1. Sr₂Sc₂O₅ [P4/mmm]: r²SCAN (remark: has imaginary modes) most negative phonon frequency -125 cm⁻¹, highest phonon frequency ω_max 844 cm⁻¹, highest zone-center longitudinal optical phonon frequency 843 cm⁻¹
2. BiTeO₄F [C2/m]: r²SCAN (remark: has imaginary modes) most negative phonon frequency -15 cm⁻¹, highest phonon frequency ω_max 871 cm⁻¹, highest zone-center longitudinal optical phonon frequency 871 cm⁻¹
3. BaCaCoF₆ [P-31c]: r2SCAN+U (remark: has imaginary modes) most negative phonon frequency -26 cm⁻¹, highest phonon frequency ω_max 462 cm⁻¹, highest zone-center longitudinal optical phonon frequency 462 cm⁻¹
4. CaInMo₂O₈ [I-4]: r2SCAN+U (remark: has imaginary modes) most negative phonon frequency -13 cm⁻¹, highest phonon frequency ω_max 880 cm⁻¹, highest zone-center longitudinal optical phonon frequency 880 cm⁻¹
5. BaGeWO₆ [P-31c]: r²SCAN (remark: has imaginary modes) most negative phonon frequency -16 cm⁻¹, highest phonon frequency ω_max 809 cm⁻¹
6. SrBiO₃ [R-3]: r²SCAN (remark: has imaginary modes) most negative phonon frequency -22 cm⁻¹, highest phonon frequency ω_max 585 cm⁻¹, highest zone-center longitudinal optical phonon frequency 557 cm⁻¹
7. Ba₃RuO₆ [C2/m]: r²SCAN (remark: has imaginary modes) most negative phonon frequency -33 cm⁻¹
8. Li₃IrH₆ [Pnma]: r²SCAN (remark: has imaginary modes) most negative phonon frequency -189 cm⁻¹, highest phonon frequency ω_max 2235 cm⁻¹, highest zone-center longitudinal optical phonon frequency 2234 cm⁻¹
9. pyrochlore Bi2Sn2O7 [Fd-3m]: r²SCAN (remark: has imaginary modes) most negative phonon frequency -77 cm⁻¹, highest phonon frequency ω_max 731 cm⁻¹
10. La3Ta2N5Se2 [I4/mmm]: r²SCAN (remark: has imaginary modes) most negative phonon frequency -171 cm⁻¹, highest phonon frequency ω_max 984 cm⁻¹, highest zone-center longitudinal optical phonon frequency 984 cm⁻¹
11. Ag₄SiS₄ [C2]: r²SCAN (remark: has imaginary modes) most negative phonon frequency -49 cm⁻¹, highest phonon frequency ω_max 515 cm⁻¹, highest zone-center longitudinal optical phonon frequency 514 cm⁻¹
12. Mo₂S₃ (dimolybdenum trisulfide) [P2₁/m]: r²SCAN (remark: has imaginary modes) most negative phonon frequency -133 cm⁻¹, highest phonon frequency ω_max 479 cm⁻¹